Simulation summary

With DFT-LDA, we obtain for B substituting for Ge in LiNbO3-type ZnGeO3 (R3c) (1 in 8) a total spin magnetic moment of the cell of 0.991 μ_B and a highest spin moment of any atom of 0.141 μ_B. With r2SCAN meta-GGA, we obtain for the point defect Zn_{Nb} in wolframite InNbO4 (1 out of 4) a total spin magnetic moment of the cell of 3 μ_B and a highest spin moment of any atom of 0.825 μ_B. Calculations on the point defect V_{Y}× in Cs2I6LiY (Fm-3m, #225) (40-atom simulation cell) with HSE06 hybrid DFT (remark: doubtful) yield a total spin magnetic moment of the cell of 3 μ_B and a highest spin moment of any atom of 0.270 μ_B. With DFT-LDA, we obtain for the point defect Ga_{C} in C6K2N6Pt (P-31m, #162) (1 out of 18) a total spin magnetic moment of the cell of 1 μ_B and a highest spin moment of any atom of 0.588 μ_B.